| formula | method | remark | result |
|---|---|---|---|
| LaPb₃(111)/InN(0001)A | r²SCAN+rVV10 | this method failed a lab check: work of separation | interface separation energy 2.72 J/m^2 |
| Ru(0001)/ZnSnAs₂(110) | r²SCAN+rVV10 | this method failed a lab check: work of separation | interface separation energy 2.73 J/m^2 |
| TaN(10-10) (P-62m)/Fe₃O₄(111) | r²SCAN+rVV10 | - | interface separation energy 3.79 J/m^2; shortest nearest-neighbor distance across the interface 1.85 Å; Φ(TaN) − Φ(Fe₃O₄) 0.14 eV |
| InGaSb₂(100) [zincblende (110)]/HgF₂(110) | r²SCAN+rVV10 | - | interface separation energy 1.71 J/m^2; shortest nearest-neighbor distance across the interface 1.80 Å; interface dipole Δ -0.83 eV |
| RuTe₂(111)/ZrCl₂(0001) | r²SCAN+rVV10 | - | interface separation energy 0.29 J/m^2; shortest nearest-neighbor distance across the interface 3.57 Å; interface dipole Δ 0.82 eV |
| hexagonal NbN(10-10)/RuS₂(100) | r²SCAN+rVV10 | this method failed a lab check: work of separation | interface separation energy 0.64 J/m^2 |
| TmMg(110)/GaSb(110) | r²SCAN+rVV10 | this method failed a lab check: work of separation | interface separation energy 1.82 J/m^2 |
| monoclinic MoO₂(10-1)/NiAl(110) | r²SCAN+rVV10 | - | interface separation energy 1.80 J/m^2; shortest nearest-neighbor distance across the interface 1.79 Å; Φ(MoO₂) − Φ(NiAl) -0.06 eV |
| TlAgTe(001)/LaBO₃(100) | r²SCAN+rVV10 | - | interface separation energy 0.60 J/m^2; shortest nearest-neighbor distance across the interface 2.36 Å; interface dipole Δ 0.59 eV |
| Mg(0001)/V₃B₄(112) | r²SCAN+rVV10 | - | interface separation energy 2.45 J/m^2; shortest nearest-neighbor distance across the interface 2.27 Å; Φ(Mg) − Φ(V₃B₄) -0.91 eV |
| RbDyS₂(10-14)/ferroelectric orthorhombic HfO₂(110) | r²SCAN+rVV10 | - | interface separation energy 1.01 J/m^2; shortest nearest-neighbor distance across the interface 2.15 Å; interface dipole Δ 0.24 eV |
| ZnAl₂Se₄(100)/BaSrTi₂O₆(110) [perovskite (100)] | r²SCAN+rVV10 | - | interface separation energy 0.26 J/m^2; shortest nearest-neighbor distance across the interface 2.87 Å; interface dipole Δ -0.73 eV |